1. Rb5AuPu6Cl36 (space group R3, No. 146): r²SCAN+U (remark: the magnetic order is undecided) net magnetization 0.00 μB/atom